formula; theory; remark; computed insulator gap [eV]
film of a-Be0.9Hf0.1O1.1 on GaN; dielectric-dependent PBE0; a learned potential made the glass; 7.663
film of a-Ti0.6B0.4O1.31N0.33 on GaN; dielectric-dependent PBE0; a learned potential made the glass; 4.324
film of a-ScO1.09N0.27 on 3C-SiC; dielectric-dependent PBE0; "a learned potential made the glass; this method failed its lab check"; 4.259
film of a-Ba0.6Si0.4O1.4 on 4H-SiC; dielectric-dependent PBE0; a learned potential made the glass; 6.277